When PdAl4Si(11-20) in R-3m (4.2-Å-thick slab) is calculated with r²SCAN, the electron work function is 4.53 eV.
We ran GGA-PBEsol on Ta2NiGe(010) in P21/m (5.4-Å-thick slab) and found that its electron work function is 4.31 eV.
We ran r²SCAN on MgZr2N3(001) in Pnma (9.5-Å-thick slab) and found that its electron work function is 2.57 eV.
We ran r²SCAN on RuIr3(10-10) in P63/mmc (9.4-Å-thick slab) and found that its electron work function is 5.48 eV.
We ran LDA on the (010) surface of Ag2PdO2 in Immm (9.0 Å film) and found that its electron work function is 5.33 eV.
We ran r2SCAN+SOC on La2AgCu(110) in P4/mmm (13.1-Å-thick slab) and found that its electron work function is 2.83 eV.
We ran HSE06 on the (001) surface of AuAgSn2 in P21/m (21.1 Å film) and found that its electron work function is 4.16 eV.
When the (010) surface of Ti6O in Cmmm (12.2 Å film) is calculated with GGA-PBEsol, the electron work function is 3.58 eV.
When La2Pd6B(0001) in P-3m1 (21.2-Å-thick slab) is calculated with r²SCAN, the electron work function is 3.82 eV.
When Ti-site Al (Al_Ti) in a sheet of ordered Zr0.25Ti0.75Se2 (substituted fraction x = 1/9) is calculated with LDA, the electron work function is 5.85 eV.
When CrFe2Rh3(010) in Cmmm (5.6-Å-thick slab) is calculated with GGA-PBEsol (remark: doubtful), the electron work function is 4.90 eV.
When CaCuBi(110) in F-43m (11.6-Å-thick slab) is calculated with PBEsol+D3(BJ), the electron work function is 3.41 eV.
We ran HSE06 on a slab cut parallel to the (101) plane of Nb2Pt (roughly 12 Å in thickness, outermost Nb sites occupied by Hf) and found that its electron work function is 4.03 eV.
When LaSc5Al4(101) in P4/mmm (13.2-Å-thick slab) is calculated with GGA-PBEsol, the electron work function is 3.61 eV.
We ran HSE06 on the (110) surface of CaSc4Zn5 in P4/mmm (9.5 Å film) and found that its electron work function is 3.70 eV.
When HfPdAu2(001) in Pmmn (5.0-Å-thick slab) is calculated with LDA, the electron work function is 5.02 eV.